[scalar-relativistic r²SCAN] an isolated pair of neutral Sc and Cu atoms, lowest electronic state found, the interaction energy over the bare nuclei's repulsion (remark: not checked against measurements): screening function χ at an internuclear separation of 0.5 Å = 0.0627, screening function χ at an internuclear separation of 0.6 Å = 0.0388, screening function χ at an internuclear separation of 0.7 Å = 0.0250, screening function χ at an internuclear separation of 0.8 Å = 0.0169, screening function χ at an internuclear separation of 0.9 Å = 0.0117, screening function χ at an internuclear separation of 1 Å = 0.00812
[DFT (r2SCAN)] monoclinic HZO (No. 7), F_O-Hᵢ, polar orthorhombic phase, Hf and Zr in alternate (001) planes, charge 0, at a 3-fold site of O, C1 symmetry, local vibrational mode: the 2nd highest of 3: harmonic frequency shift on replacing the defect's hydrogen with deuterium = -329.0 cm⁻¹, harmonic isotopic frequency ratio ω_H/ωD (D substituted for the H atom of the defect) = 1.370
[DFT (r2SCAN)] interstitial Co in amorphous Si₃N₄, charge +2, Fermi level at mid-gap, mean over cells' lowest sites (remark: not checked against measurements; a learned potential made the glass; the guest binds to a flaw of the glass in some cells): E_sol vs. bulk Co = 2.46 eV, solution energy referenced to the isolated Co atom = -2.16 eV
[transition-state theory on PBE0-D3(BJ)] gas-phase reaction P(NEtMe)3 → P(NHMe)(NEtMe)2 + C2H4 (remark: not checked against measurements): log10 k_uni (s⁻¹) in the high-pressure limit at 200 °C = -17.0, log10 k_uni (s⁻¹) in the high-pressure limit at 300 °C = -11.7, log10 k_uni (s⁻¹) in the high-pressure limit at 400 °C = -8.0
[rev-vdW-DF2] CHCHCHCHCHC/Ni(111) (remark: this method missed its lab check): formation energy relative to CH₄(g) and H₂(g) = 5.97 eV
[rev-vdW-DF2] atomic H adsorbed on Mo(110) precovered with 1.1 PhEt per nm², 1.75 nm² cell, PhEt: ethylbenzene (remark: this method missed its lab check on clean surfaces): ΔEf (vs. H₂(g)) = -0.70 eV
[DD-PBE0] H_i in amorphous InGaZnO₄, mean over sites (remark: a learned potential made the glass; not checked against measurements; only 19 of 64 sites gave a value; in r2SCAN it would probably ionise first at some sites; a larger cell would probably lower r2SCAN's barrier at most sites): lowest Eb, metal-bound H → OH, single hop, charge -1 = 1.29 eV
[rev-vdW-DF2] surface decomposition of SiH₃F* to SiH₂F* + H* on the Si termination of TaSi₂(101̄2) (remark: not checked against measurements): ΔE_rxn (species adsorbed separately) = -0.25 eV
[ωB97M-V//ωB97X-D3(BJ)] gas-phase dissociation MeNO2 → NO2 + CH3, parent molecule: nitromethane (remark: not checked against measurements): BDE at 0 K = 2.58 eV
[r²SCAN-D4//ωB97X-D3(BJ)] W⁺ production in the gas phase through e⁻ + WI → W⁺ + I + 2e⁻ (remark: not checked against measurements; includes a large, rough spin-orbit shift): thermochemical threshold Eth(0 K) = 10.83 eV
[a collision-limit estimate on ωB97M(2)//PBE0-D3(BJ)] gas-phase reaction Ti(OMe)3(OtBu) → Ti(OMe)3 + OtBu (remark: not checked against measurements): log₁₀ of the upper-bound high-pressure-limit rate coefficient in s⁻¹ at 200 °C = -23.7, log₁₀ of the upper-bound high-pressure-limit rate coefficient in s⁻¹ at 300 °C = -15.8, log₁₀ of the upper-bound high-pressure-limit rate coefficient in s⁻¹ at 400 °C = -10.2
[rev-vdW-DF2//r²SCAN+rVV10] initially clean Ru(0001) after adsorption of 15.9 S atoms per nm², 0.76 nm² cell (remark: a rebuilt layer, which a real surface needn't reach; r2SCAN+rVV10 missed its lab check on level shifts): work function (WF) = 5.11 eV, work function shift with respect to the unmodified surface = -0.12 eV
[RPBE] interfacial Pt in the Cu(111)/Si₃N₄(0001) coincidence interface (beta polymorph of Si₃N₄), one solute atom per 0.50 nm², matched at 9:1 surface cells, rotated by 0°, Si3N4 strained by -0.3% and -0.3% (remark: the same calculation in r2SCAN missed its lab check; an idealized interface, with no sites tried inside the Si3N4; the conductor would break within itself first; the fracture surfaces are metastable): change in Griffith work of interfacial separation per solute atom (Rice-Wang, negative if embrittling), solute on the copper fracture surface = 0.17 eV
[RPBE//r²SCAN+rVV10] initially clean Ag(100) after adsorption of 0.8 Br atoms per nm², removal of one surface atom as Ag(g), 1.33 nm² cell (remark: not checked against measurements; an upper bound): lowest removal energy found among the sites, with any ligands supplied by the surface = 2.24 eV
[PBEsol ΔSCF on r²SCAN geometries] tungstenite (tungsten disulfide) (No. 194), N_S-Hᵢ, 2H polytype, at the measured lattice, charge 0, atom: W with 1 N at 2.10 Å and 5 S at 2.40 to 2.41 Å, 2.1 Å from the defect (remark: such values missed their lab check, which had only other elements): change in tungsten 4f binding energy from its perfect-crystal value = 0.06 eV
[LAK ΔSCF on r²SCAN geometries] amorphous In2O3, O atom (of those within 4 Å) whose 1s level changes most at an O vacancy (charge 0) (remark: not checked against measurements; a learned potential made the glass; most sites may ionize in a larger cell; some sites aren't minima in HSE06; some sites include a lasting rearrangement of the glass): mean O 1s core-level binding-energy shift over 12 sites (relative to the O mean in the defect-free film) = 0.06 eV, Eb(O 1s, lowest of 12 sites) − Eb(O 1s, defect-free film mean) = -0.33 eV, ΔBE(O 1s) relative to the O mean in the defect-free film (max of 12 sites) = 0.44 eV, 1-standard-deviation spread of the O 1s XPS chemical shift over 12 sites = 0.29 eV, avg. ΔBE(O 1s) (5 sites bonded to 3 In, vs. mean O BE of the defect-free film) = -0.03 eV, avg. ΔBE(O 1s) (7 sites bonded to 4 In, vs. mean O BE of the defect-free film) = 0.13 eV